Simulation summary

Compound, Symmetry, System, Functional, Result
KCdN3O6, R3, "Mg substituting for K, 1 in 4", r²SCAN, net spin moment of the cell 1 μB; largest spin moment on one atom 0.127 μB
AlB2-type scandium diboride, P6/mmm, "K_Sc, 1 of 8 replaced", HSE, density of states within about 0.4 eV of the Fermi level 0.213 states/eV per atom
WGe2, I4/mmm, "Pt substituting for W, 1 in 9", r²SCAN, lattice constant a 3.339 Å; lattice constant c 8.199 Å; mean distance from the doped site to its 10 nearest neighbours 2.758 Å; change in volume per atom 1.100 %
sodium lithium antimonide (NaLi₂Sb), Fm3̄m, -, HSE, calculated smallest direct gap 2.443 eV